DFT results

ordered CdTe0.25Se0.75 (Cm), reaction: release_Se by the RPA on a reaction (on r2SCAN's orbitals) => RPA reaction energy for release of solid Se 1.42 eV per Se atom